Computed values

gas-phase reaction Ru(cymene) + Si(OH)4 → RuH(OSi(OH)3)(cymene), second reactant: a molecular model of a silanol, in a model with no Si-H; surface modeled: silica; cymene: p-cymene
functional: ωB97X-D3(BJ)
remark: the new group bends back onto the metal, which a surface may not allow
Mayer bond order (MBO) of the newly formed Ru–O bond in the product: 0.48